First-principles data

Within r2SCAN+rVV10, Zn2Ca5Sr2As2Se6 (P-3m1) is found to have an average volume per atom of 25 A^3/atom.